Calculated properties

## TiCrIrZn (1 1 0) surface (F-43m, cubic), 6.4 Å film
DFT (PBEsol) results
average nearest-neighbor distance: 2.498 Å
extent of the slab's atomic coordinates along the surface normal: 4.608 Å
minimum interatomic distance: 2.412 Å